First-principles data

We ran DFT (PBEsol) on a WMoC(100) slab (Pca21, #29) (12.1 Å thick layer) and found that its calculated band gap is 0.0 eV.
When Ba3CaLa2Nb2O12 (Pm, #6) is calculated with HSE06 hybrid DFT, the density is 5.904 g/cm³, the mean distance to the nearest neighbour is 2.146 Å, the lattice constant a is 6.064 Å, the lattice constant b is 6.038 Å, the lattice constant c is 8.510 Å and the β of the conventional cell is 91.42 °.
We ran BEEF-vdW on a neutral nitrogen vacancy (site 1 of 4) in GaAl2N2As (P3m1, #156) (relative to the pure elements, supercell of 48 atoms) (remark: doubtful: it includes the strain energy of another functional's geometry) and found that its defect formation energy is 1.9 eV.
When sodium substituting for tin (3-fold site) in Sn3O4 (P21/c, #14) (site fraction 1/12) is calculated with rVV10, the substitution energy is 1.1 eV.